Simulation summary

| formula | case | theory | remark | E_act vs. separately adsorbed reactants [eV] |
|---|---|---|---|---|
| reaction of adsorbed NH₃ with adsorbed I to form adsorbed NH₂ and HI on the N-terminated (101̄1) surface of ε-TaN | - | r²SCAN+rVV10//rev-vdW-DF2 | the same calculation in rev-vdW-DF2 missed its lab check | 2.40 |
| reaction of RuCl* with H* forming Ru* and HCl* on Ru(0001) | - | rev-vdW-DF2 | this method missed its lab check; probably too high; only an estimate, as no saddle converged | 1.97 |
| reaction TiCpCl3* + H* → TiCpCl2* + HCl* on Al-terminated Al3Ti(110) | - | optB88-vdW//rev-vdW-DF2 | the same calculation in rev-vdW-DF2 missed its lab check; only an estimate, as no saddle converged | 0.92 |
| H abstraction from H₂O₂* by Me-amd* yielding OOH* and HMe-amd* on the (111) surface of copper | HMe-amd: N,N'-dimethylacetamidine, Me-amd: N,N'-dimethylacetamidinate | RPBE//rev-vdW-DF2 | a lower minimum lies just before the saddle | 0.34 |
| NH₃* + O* -> NH₂* + OH* on Rh (111) | - | RPBE//rev-vdW-DF2 | a lower minimum lies just before the saddle | 1.06 |
| the reaction RuCl4* + SiCl3* → RuCl3* + SiCl4* on Ru/Si-terminated CsCl-type RuSi(110) | - | optB88-vdW//rev-vdW-DF2 | the same calculation in rev-vdW-DF2 missed its lab check; the barrier may be too low, as DFT didn't follow the whole path; only an estimate, as no saddle converged | 1.34 |
| the reaction CH3C* + O* → CH2C* + OH* on Mo(321) | - | optB88-vdW//rev-vdW-DF2 | the same calculation in rev-vdW-DF2 missed its lab check | 1.25 |
| N₂H₄* + Cl* -> NH₂NH* + HCl* on Ir (111) | - | optB88-vdW//rev-vdW-DF2 | the same calculation in rev-vdW-DF2 missed its lab check; a lower minimum lies just before the saddle | 1.07 |
| the reaction CH2* + O* → CH* + OH* on Ni(111) | - | RPBE//rev-vdW-DF2 | - | 1.20 |
| MoOCl₄* + H* → MoOCl₃* + HCl* on the Si-terminated (101̄1) surface of hexagonal MoSi₂ | - | optB88-vdW//rev-vdW-DF2 | the same calculation in rev-vdW-DF2 missed its lab check; only an estimate, as no saddle converged | 1.87 |
| the reaction Ti(NH)Cl3* + H* → Ti(NH)Cl2* + HCl* on N/Ti-terminated TiN(100) | - | r²SCAN+rVV10//rev-vdW-DF2 | the same calculation in rev-vdW-DF2 missed its lab check; only an estimate, as no saddle converged; a reactant or product has no intact minimum | 3.15 |
| reaction Co(Me-amd)2* + H* → Co(Me-amd)* + HMe-amd* on Al/Co-terminated CoAl(110) | HMe-amd: N,N'-dimethylacetamidine, Me-amd: N,N'-dimethylacetamidinate | r²SCAN+rVV10//rev-vdW-DF2 | the same calculation in rev-vdW-DF2 missed its lab check; the saddle has no imaginary mode on a rigid slab; the energy of spin polarization is rev-vdW-DF2's; the program warned about an electronic state; may be too high, as its change with spin is borrowed; the saddle is only one stage's, and another may be higher; DFT didn't follow the whole path; the slab's lower magnetic state isn't used | 2.28 |